[a collision-limit estimate on PBE0-D3(BJ)] the gas-phase reaction [MgF2]2 → 2 MgF2 (remark: not checked against measurements): log10 of an upper bound on the high-pressure rate constant in s⁻¹ at 200 °C = -10.3, log10 of an upper bound on the high-pressure rate constant in s⁻¹ at 300 °C = -5.6, log10 of an upper bound on the high-pressure rate constant in s⁻¹ at 400 °C = -2.3